r2SCAN+rVV10 run on Hg1 In6 Te4 [P-1] finished: worst-axis resistivity scaling figure of merit ρ_0 × λ = 34.7 ×10⁻¹⁶ Ω m²
DFT (r2SCAN) run on Al1 Au4 La1 Mg2 [R-3m] finished: worst-axis resistivity scaling figure of merit ρ_0 × λ = 20.6 ×10⁻¹⁶ Ω m²
DFT (r2SCAN) run on Co1 Pd3 Sc4 [P4/mmm] finished: worst-axis resistivity scaling figure of merit ρ_0 × λ = 34.2 ×10⁻¹⁶ Ω m²
DFT (r2SCAN) run on Ni1 Rh2 Si2 Y1 [Imma] finished: worst-axis resistivity scaling figure of merit ρ_0 × λ = 27.1 ×10⁻¹⁶ Ω m²
DFT (r2SCAN) run on Al1 Au2 Cu4 [Cmmm] finished: worst-axis resistivity scaling figure of merit ρ_0 × λ = 13.1 ×10⁻¹⁶ Ω m²
DFT (r2SCAN) run on Al4 Au3 Pt1 Y2 [P-4m2] finished: worst-axis resistivity scaling figure of merit ρ_0 × λ = 22.2 ×10⁻¹⁶ Ω m²
DFT (r2SCAN) run on In2 Ti1 Zr2 [C2/m] finished: worst-axis resistivity scaling figure of merit ρ_0 × λ = 42.3 ×10⁻¹⁶ Ω m²
DFT (r2SCAN) run on La1 Pt4 Zn1 [P-6m2] finished: worst-axis resistivity scaling figure of merit ρ_0 × λ = 18.0 ×10⁻¹⁶ Ω m²